crystal & space group & system & functional & result \\
\hline
tetragonal V₂TiCr₂O₁₀ & No. 102 & - & r2SCAN+U & calculated density 4.62 g/cc; formation energy with respect to competing phases 59 meV/atom \\
orthorhombic MgTe₂ & No. 58 & temperature: 300 & r²SCAN & highest principal lattice thermal conductivity (LTC) at 300 K from an r2SCAN phonon BTE calculation 4.93 W m⁻¹ K⁻¹; isotopically pure average lattice thermal conductivity at 300 K (r2SCAN, BTE) 3.56 W m⁻¹ K⁻¹; proportion of heat-carrying phonon scattering due to four-phonon interactions in an r2SCAN BTE calculation at 300 K 16.0 %; phonon mean-free-path at a normalised accumulated thermal conductivity of 0.5 at 300 K (Peierls–Boltzmann equation, r²SCAN) 20.4 nm; r2SCAN-BTE κl ∥ a at 300 K 2.89 W m⁻¹ K⁻¹; κ_lat,b (300 K, BTE, r2SCAN) 2.58 W m⁻¹ K⁻¹ \\
tetragonal W₂MgO₆ & No. 136 & (201) surface & r²SCAN & γ_surf 1.2 J m⁻² \\
BiNiO3 & P-1 & - & r2SCAN+U & thermal-conductivity-weighted median phonon mean free path Λ50 at 300 K (Boltzmann transport, r2SCAN with Hubbard U) 42.8 nm; four-phonon contribution to the total scattering rate of heat-carrying phonons at 300 K (BTE, r2SCAN+U) 6.4 % \\
hexagonal MoSeS & No. 186 & - & HSE06+D3 & formation energy from the elements -0.9 eV/atom \\
MgZnGe2As4 & I-4 & - & r²SCAN & bulk modulus B0 64 GPa \\
rhombohedral Mg₃B₄O & No. 166 & spin-orbit: if heavy & r²SCAN & 300 K resistivity of 8-nm-wide square nanowires from r2SCAN, corrected for spin-orbit interaction where applicable 22.9 uOhm cm \\
OsCuAl3 & P3m1 & - & r2SCAN, with independent particles & optical constant k of the film at 365 nm 1.98; thin-film refractive index (n) at λ = 365 nm 2.32 \\
rhombohedral NbFeCd₂O₆ & No. 146 & - & r2SCAN+U, at 0 K, by one route & Ps 48.0 μC/cm2 \\
tetragonal BeZn₂Se₂Br₂ & No. 113 & - & HSE & calculated Eg 3.8 eV \\
Hf4V3C3Cl7F & P3m1 & - & r²SCAN & calculated density 6.10 g/cc; formation energy with respect to competing phases 86 meV/atom; cohesive energy 5.64 eV/atom; density of states at the Fermi energy 0.13 per eV per atom \\
Ba2Hg(BO3)2 & C2/m & - & r2SCAN0 & volume per atom 19 Å³/atom \\
hexagonal Al₃Co₂Lu & No. 191 & - & r²SCAN & max. atomic moment 1.01 μ_B; saturation magnetic polarisation Js 0.00 T; abs((N_↑ − N_↓)/(N_↑ + N_↓)) at EF 0.00 %; magnetic energy difference ΔE = E_other − EFM (lowest-energy other order) -24 meV per magnetic atom \\
trigonal CdCa₂Te₃ & No. 164 & - & HSE & calculated Eg 1.8 eV \\
monoclinic KSbSe₂ & No. 15 & - & r²SCAN & magnetic moment 0.0 μ_B/atom \\
orthorhombic Sn₂ZrO₆ & No. 65 & - & r²SCAN & modulus of rigidity (G) 98 GPa; Young's modulus of elasticity 254 GPa \\